| formula | space group | case | functional | result |
|---|---|---|---|---|
| ordered Hf$_{0.8}$Ti$_{0.2}$C | R$\bar{3}$m | compare: mixture | RPBE | V$_{RPBE}$ 12.33 A^3/atom; formation energy computed using the RPBE functional -0.828 eV/atom |
| Y$_4$Pd$_3$Ga | Pmm2 | - | r2SCAN, from the Fermi surface | mean plasma frequency 3.22 eV |